DFT results

crystal  case  theory  remark  log₁₀ of the uptake-rate ratio of oxidized Ru to SiO2 at 150 °C  log₁₀ of the uptake-rate ratio of oxidized Ru to SiO2 at 250 °C  log₁₀ of the uptake-rate ratio of oxidized Ru to SiO2 at 350 °C
ruthenium native-oxide model, a disordered RuO2 layer on Ru(0001) with an OH density of 3.8 per nm², against amorphous SiO2 with an OH density of 4.1 per nm²  initial uptake of tetrakis(ethylmethylamido)hafnium with no inhibitor, precursor partial pressure 10 Pa  transition-state theory on rev-vdW-DF2//r²SCAN+rVV10 (no better than guessing on published processes)  this method missed its lab check on sticking probabilities; first steps on ideal surfaces, not a film's selectivity; one patch of a glass that a learned potential made; the slab has a lower form; this approach missed its lab check on selectivity; uptake on SiO2 may be too high; uptake on oxidised Ru may be too high  0.0  0.0  0.0